Calculations on Ta2V2GeSi (P4mm) with HSEsol yield a volume of 14.4 Å³/atom.
With OFR2, we obtain for Nb2Ru (Fmmm) a calculated band-gap energy of 0.00 eV.
With DFT-PBEsol, we obtain for CuHg2ScSe4 (I-4) a calculated E_g^dir of 0.630 eV.
Calculations on α-Zn2V2O7 (ε_biax = +1% in the (001) plane) with DFT (r2SCAN) yield a calculated band-gap energy of 2.84 eV.